crystal; symmetry; case; functional; remark; result
titanium aluminide; P4/mmm; N interstitial migration, in the fastest direction, within the (001) plane; PBEsol + harmonic transition-state theory on rescaled r2SCAN geometries and vibrations; "not checked against measurements; run without spin, though r2SCAN would give the crystal moments; reaching this path from the most stable site may cost more"; "log₁₀[D(100 °C)/(m² s⁻¹)] -36.2; log₁₀[D(400 °C)/(m² s⁻¹)] -22.8; log₁₀[D(800 °C)/(m² s⁻¹)] -16.6; diffusion Ea (local Arrhenius slope, 400 °C) 2.22 eV; base-10 logarithm of the Arrhenius prefactor for diffusion in m²/s at 400 °C -6.2"
WN; Pm-3m; H migration by the interstitial mechanism, no tunneling; r2SCAN + harmonic transition-state theory; not checked against measurements; "log₁₀[D(100 °C)/(m² s⁻¹)] -30.0; log₁₀[D(400 °C)/(m² s⁻¹)] -19.0; log₁₀[D(800 °C)/(m² s⁻¹)] -13.9; diffusion Ea (local Arrhenius slope, 400 °C) 1.83 eV; base-10 logarithm of the Arrhenius prefactor for diffusion in m²/s at 400 °C -5.3"
titanium disilicide; Fddd; C interstitial migration, with a the shortest axis and c the longest, in the slowest direction, along [001]; r2SCAN+rVV10 + harmonic transition-state theory on rescaled r2SCAN geometries and vibrations; "not checked against measurements; the barrier for three-dimensional diffusion is at rougher settings"; "log₁₀[D(100 °C)/(m² s⁻¹)] -21.2; log₁₀[D(400 °C)/(m² s⁻¹)] -14.7; log₁₀[D(800 °C)/(m² s⁻¹)] -11.6; diffusion Ea (local Arrhenius slope, 400 °C) 1.09 eV; base-10 logarithm of the Arrhenius prefactor for diffusion in m²/s at 400 °C -6.5"
excess oxygen atom in a-Ru72B28; -; mean over cells, no tunneling; RPBE + harmonic transition-state theory on rescaled r2SCAN geometries and vibrations; "not checked against measurements; leaves out a cell with no converged saddle; for H in metallic glasses such barriers are mostly above the measured ones; a learned potential made the glass; may be off by several orders of magnitude"; "diffusion coefficient at 25 °C as log₁₀(D/(m²/s)) -31.1; diffusion coefficient at 100 °C as log₁₀(D/(m²/s)) -26.3; diffusion coefficient at 400 °C as log₁₀(D/(m²/s)) -17.6"
tantalum mononitride; P-6m2; H interstitial migration, no tunneling, in the fastest direction, along [001]; r2SCAN + harmonic transition-state theory; not checked against measurements; "log₁₀[D(100 °C)/(m² s⁻¹)] -28.4; log₁₀[D(400 °C)/(m² s⁻¹)] -18.1; log₁₀[D(800 °C)/(m² s⁻¹)] -13.3; diffusion Ea (local Arrhenius slope, 400 °C) 1.73 eV; base-10 logarithm of the Arrhenius prefactor for diffusion in m²/s at 400 °C -5.2"
copper dialuminide; I4/mcm; B interstitial migration, in the slowest direction, within the (001) plane; PBEsol + harmonic transition-state theory on rescaled r2SCAN geometries and vibrations; not checked against measurements; "log₁₀[D(100 °C)/(m² s⁻¹)] -28.0; log₁₀[D(400 °C)/(m² s⁻¹)] -18.4; log₁₀[D(800 °C)/(m² s⁻¹)] -13.9; diffusion Ea (local Arrhenius slope, 400 °C) 1.60 eV; base-10 logarithm of the Arrhenius prefactor for diffusion in m²/s at 400 °C -6.4"
Ni3Si; Pm-3m; O migration by the interstitial mechanism; RPBE + harmonic transition-state theory on rescaled r2SCAN geometries and vibrations; not checked against measurements; "log₁₀[D(100 °C)/(m² s⁻¹)] -15.8; log₁₀[D(400 °C)/(m² s⁻¹)] -11.6; log₁₀[D(800 °C)/(m² s⁻¹)] -9.6; diffusion Ea (local Arrhenius slope, 400 °C) 0.71 eV; base-10 logarithm of the Arrhenius prefactor for diffusion in m²/s at 400 °C -6.2"
vanadium aluminum carbide; P63/mmc; H interstitial migration, no tunneling, in the slowest direction, along [001]; PBEsol + harmonic transition-state theory on rescaled r2SCAN geometries and vibrations; not checked against measurements; "log₁₀[D(100 °C)/(m² s⁻¹)] -35.4; log₁₀[D(400 °C)/(m² s⁻¹)] -21.8; log₁₀[D(800 °C)/(m² s⁻¹)] -15.5; diffusion Ea (local Arrhenius slope, 400 °C) 2.25 eV; base-10 logarithm of the Arrhenius prefactor for diffusion in m²/s at 400 °C -4.9"
excess hydrogen atom in a-Ta4N5; -; mean over cells, no tunneling; RPBE + harmonic transition-state theory on rescaled r2SCAN geometries and vibrations; "not checked against measurements; for H in metallic glasses such barriers are mostly above the measured ones; a learned potential made the glass; may be off by several orders of magnitude"; "diffusion coefficient at 25 °C as log₁₀(D/(m²/s)) -34.1; diffusion coefficient at 100 °C as log₁₀(D/(m²/s)) -28.6; diffusion coefficient at 400 °C as log₁₀(D/(m²/s)) -18.6"
WC; P-6m2; H migration by the interstitial mechanism, no tunneling, in the fastest direction, along [001]; PBEsol + harmonic transition-state theory on rescaled r2SCAN geometries and vibrations; not checked against measurements; "log₁₀[D(100 °C)/(m² s⁻¹)] -10.9; log₁₀[D(400 °C)/(m² s⁻¹)] -8.4; log₁₀[D(800 °C)/(m² s⁻¹)] -7.2; diffusion Ea (local Arrhenius slope, 400 °C) 0.42 eV; base-10 logarithm of the Arrhenius prefactor for diffusion in m²/s at 400 °C -5.3"
nickel monoaluminide; Pm-3m; C interstitial migration; r2SCAN+rVV10 + harmonic transition-state theory on rescaled r2SCAN geometries and vibrations; not checked against measurements; "log₁₀[D(100 °C)/(m² s⁻¹)] -12.0; log₁₀[D(400 °C)/(m² s⁻¹)] -9.6; log₁₀[D(800 °C)/(m² s⁻¹)] -8.5; diffusion Ea (local Arrhenius slope, 400 °C) 0.39 eV; base-10 logarithm of the Arrhenius prefactor for diffusion in m²/s at 400 °C -6.7"
Al3 Ni2; P-3m1; O interstitial migration, in the slowest direction, along [001]; RPBE + harmonic transition-state theory on rescaled r2SCAN geometries and vibrations; "not checked against measurements; a lower path may have been missed; reaching this path from the most stable site may cost more"; "log₁₀[D(100 °C)/(m² s⁻¹)] -47.8; log₁₀[D(400 °C)/(m² s⁻¹)] -29.3; log₁₀[D(800 °C)/(m² s⁻¹)] -20.7; diffusion Ea (local Arrhenius slope, 400 °C) 3.07 eV; base-10 logarithm of the Arrhenius prefactor for diffusion in m²/s at 400 °C -6.3"
trimolybdenum silicide; Pm-3n; F interstitial migration; r2SCAN + harmonic transition-state theory; "not checked against measurements; most of the impurity would be trapped at vacancies, so a measured diffusivity would be lower"; "log₁₀[D(100 °C)/(m² s⁻¹)] -12.0; log₁₀[D(400 °C)/(m² s⁻¹)] -9.7; log₁₀[D(800 °C)/(m² s⁻¹)] -8.7; diffusion Ea (local Arrhenius slope, 400 °C) 0.37 eV; base-10 logarithm of the Arrhenius prefactor for diffusion in m²/s at 400 °C -7.0"
molybdenum; Im-3m; Cl interstitial migration; r2SCAN+rVV10 + harmonic transition-state theory on rescaled r2SCAN geometries and vibrations; "not checked against measurements; most of the impurity would be trapped at vacancies, so a measured diffusivity would be lower"; "log₁₀[D(100 °C)/(m² s⁻¹)] -9.0; log₁₀[D(400 °C)/(m² s⁻¹)] -8.2; log₁₀[D(800 °C)/(m² s⁻¹)] -7.8; diffusion Ea (local Arrhenius slope, 400 °C) 0.13 eV; base-10 logarithm of the Arrhenius prefactor for diffusion in m²/s at 400 °C -7.2"
pentatitanium trisilicide; P63/mcm; O interstitial migration, in the slowest direction, within the (001) plane; r2SCAN + harmonic transition-state theory; not checked against measurements; "log₁₀[D(100 °C)/(m² s⁻¹)] -70.4; log₁₀[D(400 °C)/(m² s⁻¹)] -41.5; log₁₀[D(800 °C)/(m² s⁻¹)] -28.1; diffusion Ea (local Arrhenius slope, 400 °C) 4.80 eV; base-10 logarithm of the Arrhenius prefactor for diffusion in m²/s at 400 °C -5.5"
cobalt aluminide; Pm-3m; B interstitial migration; RPBE + harmonic transition-state theory on rescaled r2SCAN geometries and vibrations; "not checked against measurements; run without spin, though r2SCAN would give the crystal moments; most of the impurity would be trapped at vacancies, so a measured diffusivity would be lower"; "log₁₀[D(100 °C)/(m² s⁻¹)] -14.8; log₁₀[D(400 °C)/(m² s⁻¹)] -11.0; log₁₀[D(800 °C)/(m² s⁻¹)] -9.3; diffusion Ea (local Arrhenius slope, 400 °C) 0.62 eV; base-10 logarithm of the Arrhenius prefactor for diffusion in m²/s at 400 °C -6.3"
Al3 Ru2; I4/mmm; O interstitial migration, in the fastest direction, within the (001) plane; RPBE + harmonic transition-state theory on rescaled r2SCAN geometries and vibrations; not checked against measurements; "log₁₀[D(100 °C)/(m² s⁻¹)] -11.9; log₁₀[D(400 °C)/(m² s⁻¹)] -9.5; log₁₀[D(800 °C)/(m² s⁻¹)] -8.3; diffusion Ea (local Arrhenius slope, 400 °C) 0.41 eV; base-10 logarithm of the Arrhenius prefactor for diffusion in m²/s at 400 °C -6.4"
RuAl; Pm-3m; O migration by the interstitial mechanism; PBEsol + harmonic transition-state theory on rescaled r2SCAN geometries and vibrations; not checked against measurements; "log₁₀[D(100 °C)/(m² s⁻¹)] -26.5; log₁₀[D(400 °C)/(m² s⁻¹)] -17.4; log₁₀[D(800 °C)/(m² s⁻¹)] -13.3; diffusion Ea (local Arrhenius slope, 400 °C) 1.50 eV; base-10 logarithm of the Arrhenius prefactor for diffusion in m²/s at 400 °C -6.2"
zirconium mononitride; Fm-3m; C interstitial migration, at rest C takes a site of N and pushes that atom out; r2SCAN+rVV10 + harmonic transition-state theory on rescaled r2SCAN geometries and vibrations; "not checked against measurements; most of the impurity would be trapped at vacancies, so a measured diffusivity would be lower"; "log₁₀[D(100 °C)/(m² s⁻¹)] -36.6; log₁₀[D(400 °C)/(m² s⁻¹)] -23.3; log₁₀[D(800 °C)/(m² s⁻¹)] -17.2; diffusion Ea (local Arrhenius slope, 400 °C) 2.21 eV; base-10 logarithm of the Arrhenius prefactor for diffusion in m²/s at 400 °C -6.8"
Ru1 Ti1; Pm-3m; H interstitial migration, no tunneling; r2SCAN+rVV10 + harmonic transition-state theory on rescaled r2SCAN geometries and vibrations; not checked against measurements; "log₁₀[D(100 °C)/(m² s⁻¹)] -11.6; log₁₀[D(400 °C)/(m² s⁻¹)] -9.4; log₁₀[D(800 °C)/(m² s⁻¹)] -8.4; diffusion Ea (local Arrhenius slope, 400 °C) 0.36 eV; base-10 logarithm of the Arrhenius prefactor for diffusion in m²/s at 400 °C -6.7"
palladium silicide; P-62m; F interstitial migration, in the slowest direction, within the (001) plane; r2SCAN + harmonic transition-state theory; not checked against measurements; "log₁₀[D(100 °C)/(m² s⁻¹)] -34.4; log₁₀[D(400 °C)/(m² s⁻¹)] -22.1; log₁₀[D(800 °C)/(m² s⁻¹)] -16.4; diffusion Ea (local Arrhenius slope, 400 °C) 2.04 eV; base-10 logarithm of the Arrhenius prefactor for diffusion in m²/s at 400 °C -6.8"
Al1 Sc1; Pm-3m; H interstitial migration, no tunneling; r2SCAN + harmonic transition-state theory; not checked against measurements; "log₁₀[D(100 °C)/(m² s⁻¹)] -10.3; log₁₀[D(400 °C)/(m² s⁻¹)] -8.4; log₁₀[D(800 °C)/(m² s⁻¹)] -7.6; diffusion Ea (local Arrhenius slope, 400 °C) 0.31 eV; base-10 logarithm of the Arrhenius prefactor for diffusion in m²/s at 400 °C -6.1"
copper; Fm-3m; P interstitial migration; RPBE + harmonic transition-state theory on rescaled r2SCAN geometries and vibrations; "not checked against measurements; most of the impurity would be trapped at vacancies, so a measured diffusivity would be lower"; "log₁₀[D(100 °C)/(m² s⁻¹)] -14.3; log₁₀[D(400 °C)/(m² s⁻¹)] -11.1; log₁₀[D(800 °C)/(m² s⁻¹)] -9.6; diffusion Ea (local Arrhenius slope, 400 °C) 0.53 eV; base-10 logarithm of the Arrhenius prefactor for diffusion in m²/s at 400 °C -7.1"
ruthenium monosilicide; Pm-3m; F interstitial migration; RPBE + harmonic transition-state theory on rescaled r2SCAN geometries and vibrations; "not checked against measurements; most of the impurity would be trapped at vacancies, so a measured diffusivity would be lower"; "log₁₀[D(100 °C)/(m² s⁻¹)] -14.7; log₁₀[D(400 °C)/(m² s⁻¹)] -11.1; log₁₀[D(800 °C)/(m² s⁻¹)] -9.5; diffusion Ea (local Arrhenius slope, 400 °C) 0.60 eV; base-10 logarithm of the Arrhenius prefactor for diffusion in m²/s at 400 °C -6.7"